Computed values

Formula	Symmetry	Theory	Result
trigonal Ni3Ga2Al	#164	r2SCAN	ΔH_f -0.47 eV/atom
rhombohedral AlSnS2	#166	r2SCAN	mean atomic volume 21.1 A^3/atom